Calculated properties

We ran transition-state theory on PBE0-D3(BJ) on r2SCAN+rVV10 geometries on one HCl molecule in non-crystalline Si$_4$O$_5$N$_2$ (remark: not checked against measurements; a learned potential made the glass; for the intact gas, which may also react with the glass; uncertain by an order of magnitude or more; a real film may be far more permeable; in some cells a lower path may be missing, or the top is approximate, as no saddle converged) and found that its log10 of the permeability in mol/(m s Pa) (dilute gas, 25 °C, median over 5 cells) is -62.1, its log10 of the permeability in mol/(m s Pa) (dilute gas, 200 °C, median over 5 cells) is -45.0, its log10 of the permeability in mol/(m s Pa) (dilute gas, 400 °C, median over 5 cells) is -36.3 and its log10 of the permeability in mol/(m s Pa) (dilute gas, 900 °C, median over 5 cells) is -27.4.
We ran transition-state theory on r2SCAN+rVV10 on one H2 molecule in non-crystalline SiO$_2$ (remark: not checked against measurements; a learned potential made the glass; uncertain by an order of magnitude or more; in some cells one of the path's saddles is unconfirmed, so the barrier may be too low) and found that its log10 of the permeability in mol/(m s Pa) (dilute gas, 25 °C, median over 5 cells) is -18.9.
When one HCl molecule in hydrogen-free silicon oxycarbide glass with 9 atomic percent carbon (simulated as Si$_{42}$C$_{10}$O$_{64}$) (at one cell's bottleneck, in a ring of 8 Si, 2 C and 6 O atoms, centred 1.79 Å from the nearest atom of the undisturbed glass, closest contact H to O 1.58 Å) is calculated with transition-state theory on r2SCAN+rVV10 (remark: not checked against measurements; the glass is a bond-switching model; for the intact gas, which may also react with the glass; uncertain by an order of magnitude or more; a real film may be far more permeable), the log10 of the permeability in mol/(m s Pa) (that cell's, dilute gas, 200 °C) is -60.1, the log10 of the permeability in mol/(m s Pa) (that cell's, dilute gas, 400 °C) is -47.0 and the log10 of the permeability in mol/(m s Pa) (that cell's, dilute gas, 900 °C) is -33.7.
We ran transition-state theory on r2SCAN+rVV10 on one CO2 molecule in a-C:H with a hydrogen content of 36 at.% (simulation cell C$_{96}$H$_{54}$) (at one cell's bottleneck, centred 1.79 Å from the nearest atom of the undisturbed glass, closest contact O to H 1.90 Å) (remark: not checked against measurements; the glass is a bond-switching model; may hold only below about 10^4 Pa; for the intact gas, which may also react with the glass; uncertain by an order of magnitude or more; a real film may be far more permeable) and found that its log10 of the permeability in mol/(m s Pa) (that cell's, dilute gas, 25 °C) is -35.5.
We ran transition-state theory on r2SCAN+rVV10 on one triplet O2 molecule in PSG with a cation fraction P/(P + Si) of 1/9 (model Si$_{32}$P$_4$O$_{74}$) (remark: not checked against measurements; the glass is a bond-switching model; the search can miss sites where the gas takes an electron or reacts; uncertain by an order of magnitude or more; a real film may be far more permeable) and found that its log10 of the permeability in mol/(m s Pa) (dilute gas, 25 °C, median over 5 cells) is -25.4, its log10 of the permeability in mol/(m s Pa) (dilute gas, 200 °C, median over 5 cells) is -21.7, its log10 of the permeability in mol/(m s Pa) (dilute gas, 400 °C, median over 5 cells) is -19.8 and its log10 of the permeability in mol/(m s Pa) (dilute gas, 900 °C, median over 5 cells) is -17.7.
When one HF molecule in a-SiOCN containing 11 at.% H (Si$_{40}$O$_{40}$N$_{18}$C$_{10}$H$_{14}$ cell) (at one cell's bottleneck, in a ring of 12 Si, 1 C, 5 N and 6 O atoms, centred 2.33 Å from the nearest atom of the undisturbed glass, closest contact H to H 1.78 Å) is calculated with transition-state theory on r2SCAN+rVV10 (remark: not checked against measurements; the glass is a bond-switching model; may hold only below about 10^0 Pa; for the intact gas, which may also react with the glass; one of the path's saddles is unconfirmed, so the barrier may be too low; uncertain by an order of magnitude or more; a real film may be far more permeable), the log10 of the permeability in mol/(m s Pa) (that cell's, dilute gas, 25 °C) is -10.6.
We ran transition-state theory on PBE0-D3(BJ) on r2SCAN+rVV10 geometries on one H2O molecule in Si$_{36}$F$_8$O$_{68}$ model of FSG (SiOF) containing 7 atom % F (remark: not checked against measurements; the glass is a bond-switching model; may hold only below about 10^4 Pa; uncertain by an order of magnitude or more; a real film may be far more permeable; in some cells one of the path's saddles is unconfirmed, so the barrier may be too low) and found that its log10 of the permeability in mol/(m s Pa) (dilute gas, 25 °C, median over 5 cells) is -17.4.
We ran transition-state theory on r2SCAN+rVV10 on one H2O molecule in hydrogenated amorphous silicon carbide (SiC:H) with 42% H (modelled as Si40C44H60) (remark: not checked against measurements; the glass is a bond-switching model; may hold only below about 10^5 Pa; uncertain by an order of magnitude or more; a real film may be far more permeable; in some cells a lower path may be missing, or what the saddle joins is unconfirmed, or the barrier is only a lower bound for its path) and found that its log10 of the permeability in mol/(m s Pa) (dilute gas, 25 °C, median over 5 cells) is -33.1.